crystal & symmetry & system & method & result \\
\hline
Hg$_6$S$_5$Te & R3 & - & HSE06 & calculated direct band gap 0.254 eV \\
VS$_2$ (vanadium(IV) sulfide) & Pa$\bar{3}$ & AFM ↑↑↓↓ & TASK & calculated VBM–CBM gap 0.9 eV \\